Formula	Symmetry	Case	Theory	Ionization potential [eV]
trigonal cadmium(II) iodide	P-3m1	two-dimensional crystal, 4 layers	HSE03	6.87
monoclinic MgPbBr4	P2/m	two-dimensional crystal, 1 layer	r²SCAN+rVV10	6.88